| compound | system | method | remark | result |
|---|---|---|---|---|
| the reaction CH2C(O)CHCO* → CH2C(CH)O* + CO* on Pt(111) | - | harmonic transition-state theory on RPBE//rev-vdW-DF2 | - | log10 of the forward rate constant in s⁻¹ at 200 °C 7.9; log10 of the forward rate constant in s⁻¹ at 300 °C 9.1; log10 of the forward rate constant in s⁻¹ at 400 °C 9.9; log10 of the reverse rate constant in s⁻¹ at 300 °C, per site at unit coverages 1.3 |
| β-Si$_3$N$_4$(0001) with 6.0 NH$_2$/nm² and 6.0 NH/nm² | band of the rock of CH3 bonded to N (mixed with the antisymmetric N-C stretch of CH3 bonded to N; the lower in wavenumber of 2 such; 10 modes per cell) at the reacting site after the step N-H* + Hf(NMe2)4 → N-Hf(NMe2)3* + HNMe2, 1.5 nm² surface cell | DFT-PBEsol | not checked against measurements; the product may have lower forms | IR intensity per cell with the field normal to the surface 6.4 km/mol |
| α-quartz SiO2(10-10) with 7.6 vicinal silanols per nm² | etch step (*O)SiF3 + HF(g) + HF(g) → *OH + HF(g) + SiF4(g) (HF breaking the last Si-O back bond, with a second HF as the proton's relay; once the site has reacted with 2 HF), 1.31 nm² cell | HSE06-D3(BJ)//r²SCAN+rVV10 with a ωB97M-V cluster correction | not checked against measurements | energy change on co-adsorbing the two unreacted molecules (negative means bound) -1.09 eV; E(separated products) − E(separated reactants) -0.18 eV; adsorbed product complex energy with respect to the isolated reactants -0.73 eV; E(both gaseous products desorbed) − E(both adsorbed) 0.56 eV |
| bare In$_{0.5}$Ga$_{0.5}$As(110) surface | Cl atom (bonded to Cl) of intact adsorbed Cl2, coverage = 0.69/nm2 | PBEsol ΔSCF on r²SCAN+rVV10 geometries | not checked against measurements; the alloy is an ordered stand-in; at best metastable, as a reacted form is lower; less sure, as electrons probably drifted into a level that the hole pulls down | Cl 2p3/2 core-electron binding energy shift (ΔCEBE) relative to Cl bound to Cl in an isolated Cl$_2$ molecule -6.49 eV |
| amorphous InGaZnO4 | In atom (neighbours O at 2.09, 2.14, 2.22, 2.22, 2.37 and 2.42 Å; nearest metal Ga at 3.03 Å; 4.07 Å from the defect) at an O vacancy with one H 2.9 Å away (charge 0; as H on metal; the missing O was bonded to 3 In and 1 Ga; the metals nearest to the vacant site are In at 1.8 Å, In at 2.2 Å, Ga at 2.2 Å, In at 3.4 Å and In at 3.6 Å) | HSE06 on r²SCAN geometries | not checked against measurements; a learned potential made the glass; it may ionize in a larger cell; this method's Ga and In couplings were 30 to 70% too small in two measured radicals; the isotropic part lacks core polarization; this form is never the stable one in HSE06 | ¹¹⁵In Fermi contact hyperfine coupling 48.6 MHz; ¹¹⁵In hyperfine coupling tensor principal component (smallest in magnitude) 47.3 MHz; ¹¹⁵In A-tensor principal value (middle by absolute value) 47.7 MHz; ¹¹⁵In hyperfine coupling tensor principal component (largest in magnitude) 50.9 MHz |
| amorphous InGaZnO_x (In/Ga/Zn molar ratio 1/1/4) | O atom (bonded to 2 In and 2 Zn; 3.83 Å from the defect) at an O vacancy (charge +2; the missing O was bonded to 1 In, 1 Ga and 2 Zn; nearest metals Zn at 2.1 Å, Zn at 2.3 Å, Ga at 2.3 Å, In at 2.6 Å and Ga at 2.9 Å) | DFT-r2SCAN | not checked against measurements; a learned potential made the glass; without the cell's charged background, about 0.2 eV higher per unit of positive charge; with the core hole its sign may differ | ΔE$_B$(O 1s, initial state) with respect to the pristine-film O average -0.62 eV; O 1s BE shift (initial state only, same atom, defective minus pristine) 0.03 eV |
| Ga vacancy (V_Ga) near the heterojunction of pseudomorphic Al$_{0.5}$Ga$_{0.5}$N with GaN(0001) | d = 1.6 Å from interface 1 into Al$_{0.5}$Ga$_{0.5}$N, the Ga face (0001) of GaN against Al$_{0.5}$Ga$_{0.5}$N, 4-fold N coordination | TASK | one site in one model; one charge is only metastable; the defect moves or rebonds away from this site; the same calculation in HSE06 missed its lab check | +3/0 trap level above the GaN valence band edge -0.03 eV |
| sapphire (alumina) | W at an interstitial site, charge +2, spin 1, about S6 symmetry, nucleus: O with 4 Al at 1.81 to 1.98 Å, 4.47 Å from the atom with the most spin, mean of 6 alike | r²SCAN on HSE06 geometries | in a test radical the isotropic part was over 25% off the all-electron value | a$_{iso}$(¹⁷O) -0.40 MHz; anisotropic ¹⁷O hyperfine coupling constant b (A∥ = a + 2b) -0.18 MHz |